Calculated properties

We ran rev-vdW-DF2 on Ag substituting for Pt in 1T-PtSe2 (P-3m1) (1 in 9) and found that its substitution energy is 1.26 eV.
We ran GGA-PBEsol on Zn substituting for Al (site 1 of 5) in WMoAl10 (P312) (1 in 30) and found that its substitution energy is 0.52 eV.
We ran r²SCAN on a zinc atom occupying a gallium lattice site (site 2 of 3) in Y2IrPd3Ga4 (P-4m2) (1 of 12 replaced) and found that its substitution energy is 0.34 eV.
We ran HSE06 on an antimony atom occupying a germanium lattice site (9-fold site) in Zr5Ge3 (Fmmm) (1 of 12 replaced) and found that its substitution energy is 0.45 eV.
When an aluminum atom occupying an iron lattice site (next to 8 Fe) in Fe3Ge (Fm-3m) (1 of 24 replaced) is calculated with r²SCAN, the substitution energy is 0.59 eV.
When In substituting for Au in Sr3Pt7Au2 (C2/m) (1 in 6) is calculated with r²SCAN+SOC (remark: doubtful: it includes the strain energy of another functional's geometry), the substitution energy is -0.37 eV.
We ran r²SCAN on a palladium atom occupying an aluminum lattice site in B20 PtAl (P213) (1 of 16 replaced) and found that its substitution energy is 2.38 eV.
We ran r²SCAN+D3(BJ) on P substituting for S in AgAuS (P21/m) (1 in 12) and found that its substitution energy is 1.00 eV.